Within PBEsol+D3(BJ), orthorhombic In4GaSb5 [Imm2] is found to have a volume of 32.8 Å³/atom.
orthorhombic BaFe2OS2(1 0 0) [Pmmn] (5.8 Å film) was studied in DFT (PBEsol), where its surface energy equals 0.45 J/m2.
Within DFT (PBEsol), Pb8SeS3Te4 [I4/mmm] is found to have a formation energy of -0.39 eV/atom.
trigonal hafnium ditelluride [P-3m1] was studied in PBE+D3(BJ), where its density of states within about 0.4 eV of the Fermi level equals 0.284 states/eV per atom.